Crystal  Case  Method  Remark  Result
F transfer from adsorbed Al(CH3CH(CH2)CH3)3F to the Al-terminated RuAl(100) surface to leave adsorbed Al(CH3CH(CH2)CH3)3  -  RPBE//rev-vdW-DF2  only an estimate, as no saddle converged; the top lies below the separated reactants or products  reaction barrier measured from the adsorbed reactant 0.35 eV
tetragonal (P42/nmc) HfO2 with Ca on 6.25% of the cation sites and Mo on 6.25% of the cation sites  stress-free, one quasi-random Hf28Ca2Mo2O64 cell  r²SCAN+rVV10  not checked against measurements; the tetragonal cell is distorted, and is tetragonal only on average  theoretical band gap (counting any defect levels) 2.5 eV